Formula, Space group, Functional, Computed band gap [eV]
MgCdSSe, "Pmm2, #25", TPSS, 1.76
LaH2F, "P4/mmm, #123", HSE06@PBE, 3.19